Crystal & System & Functional & Remark & Isotropic ¹³⁹La hyperfine coupling a [MHz] & Axial ¹³⁹La hyperfine coupling b (A∥ = a + 2b) [MHz] \\
\hline
hexagonal lanthanum oxide & pair made of H at an interstitial site and interstitial O, charge 0, spin 1/2, about Cs symmetry, nucleus: La with 7 O at 2.32 to 2.68 Å, 2.32 Å from the atom with the most spin & r2SCAN on HSE06 geometries & this charge is never the stable one; the isotropic part lacks core polarization & 176 & 21.0 \\